DFT results

DFT-HSE06 predicts that TlBaLaSc₂Se₂S₄ (space group Cc) has a computed band gap of 2.27 eV.